Calculated properties

We ran AM05 on a Pt substitutional on Ru (site 1 of 2) in Ru3Rh2CoAl6 (C2/m, monoclinic) (substitution level 1/6) and found that its density of states within about 0.4 eV of the Fermi level is 0.303 states/eV per atom.